Computed values

DD-RSH-CAM predicts that interstitial Pt in alpha-quartz SiO2 in P3221 (remark: further charges may be stable) has a transition level ε(2+/3+) measured from the VBM of 1.42 eV, a transition level ε(2+/3+) measured down from the CBM of 9.52 eV, a transition level ε(1+/2+) measured from the VBM of 3.33 eV, a transition level ε(1+/2+) measured down from the CBM of 7.61 eV, a transition level ε(0/1+) measured from the VBM of 6.18 eV and a transition level ε(0/1+) measured down from the CBM of 4.76 eV.

DFT (r2SCAN) predicts that a (110) slab of Zr4C3O in Cmmm (terminated by a half layer of CO, with 2 Zr beneath) has a work function φ of 4.7 eV.

r2SCAN+U gives the (01-12) surface of CoSn(BO3)2 in R-3 (ending in half a plane of B2O2 over 2 O) a Co magnetic moment (topmost sites, within atomic spheres) of 2.61 Bohr magnetons.

r2SCAN with HSE06 band edges predicts that Sm at the Al position in Al2GeO4F2 in Pnma, no. 62 has an unpaired electron count excluding 4f shells at charge +1 of 1, an unpaired electron count excluding 4f shells at charge 0 of 0.00 and an unpaired electron count excluding 4f shells at charge -2 of 0.00.

DFT (r2SCAN) predicts that a (111) slab of LiSCN in Pnma (terminated by S (out of LiS), with LiN, S, C, C and LiN beneath, from the bulk band edges) has a valence band maximum below the vacuum level of 6.1 eV.

r2SCAN with HSE06 band edges gives a N-on-O substitution (N_O) in wadsleyite (Mg2SiO4) (8h position, fractional coordinates 0, 0.01, 0.26) a full width at half maximum of the emission band at room temperature for electron capture at charge 0 of 0.79 eV.

DFT (r2SCAN) gives the (110) surface of NiIrO4 in Cmmm (ending in half a plane of Ni over O) a mean of the two principal surface stresses (tension positive) of -1.5 N/m.

hybrid DFT (HSE06) predicts that a P–P defect pair (P_Si–P_Si) in zircon-type HfSiO4 (remark: some electrons of P_Si–P_Si(-4) may be the host's own; P_Si–P_Si(-4) may not be converged) has a metastable transition level ε(4-/3-) measured from the VBM of 6.19 eV and a metastable transition level ε(4-/3-) measured down from the CBM of 1.05 eV.

DFT (r2SCAN) gives a (10-11) slab of Hf2GaC in P63/mmc (terminated by a half layer of C, with Ga beneath) a mean of the two principal surface stresses (tension positive) of 0.8 N/m.

DFT (r2SCAN) gives the (001) surface of Mn2FeGe3 in Cmmm (ending in half a plane of Ge over Mn2FeGe) a perpendicular relaxation of the outermost germanium atoms away from the slab's central plane of -0.05 Å.

r2SCAN with HSE06 band edges gives an In antisite on the Ag site (In_Ag) in AgAuIn2O4 in P-6m2 (Δμ from equilibrium with the host's decomposition products) (remark: further charges may be stable) a formation energy with the Fermi level at midgap of 3.41 eV.

r2SCAN with HSE06 band edges gives a missing La atom (v_La) in La2NBr2F in Ibam (remark: further charges may be stable) a transition level ε(2+/3+) measured from the VBM of 1.00 eV, a transition level ε(2+/3+) measured down from the CBM of 2.76 eV, a transition level ε(1+/2+) measured from the VBM of 1.84 eV, a transition level ε(1+/2+) measured down from the CBM of 1.92 eV, a transition level ε(3-/1+) measured from the VBM of 1.99 eV and a transition level ε(3-/1+) measured down from the CBM of 1.77 eV.

DFT (r2SCAN) predicts that a (10-1) slab of SrLa2IrO6 in P21/c (O-terminated, with O and O beneath, from the bulk band edges) has a valence band maximum below the vacuum level of 3.5 eV.

r2SCAN with HSE06 band edges gives a Si-on-Zr substitution (Si_Zr) in ferroelectric orthorhombic ZrO2 (remark: further charges may be stable) a transition level ε(1-/0) measured down from the CBM of 0.71 eV, a transition level ε(2-/1-) measured from the VBM of 4.93 eV and a transition level ε(2-/1-) measured down from the CBM of 0.56 eV.

DFT (r2SCAN) predicts that a (010) slab of Ba8IrPtAu2 in P2/m (Ba2Au-terminated, with Ba2Ir beneath and, on the other side, Ba2Pt-terminated, with Ba2Au beneath) has a mean surface energy γ of 0.49 J/m² and a half the trace of the mean surface stress tensor (tensile positive) of 0.2 N/m.

r2SCAN+rVV10 with HSE06 band edges predicts that a Sb self-interstitial (Sb_i) in hexagonal antiperovskite Ba3SbN (at the chemical potential limit most favorable to the defect) has a formation energy with the Fermi level at midgap of 3.18 eV.